- vacancy-compensated Ba-doped Hf0.5Zr0.5O2 (monoclinic, P21/c) with 6.25% Ba on cation sites and 3.12% vacancies on O sites, coherent with the (111) plane of the polar phase at +2% biaxial strain, in its own most stable orientation, one SQS supercell (Hf15Zr15Ba2O62): LDA (remark: not checked against measurements) calculated band gap (counting any defect levels) 3.81 eV
- AlN (wurtzite), In content 8.33% and Gd content 8.33% of cation sites, no applied stress, one SQS realization with cell contents Al40In4Gd4N48: HSE06 (remark: this method missed its lab check; 4f levels left out) calculated band gap (counting any defect levels) 4.18 eV